Simulation summary

ZrVSn (space group I4/mmm) by HSEsol+SOC -> N(E) within ~0.2 eV of EF 0.415 states/eV per atom
Rh2Co3Ni (space group C2/m), ε_[001] = +2%, uniaxial by TM -> N(E) within ~0.2 eV of EF 1.127 states/eV per atom, near-EF spin polarization -40.54 %, largest on-site spin moment 1.929 Bohr magnetons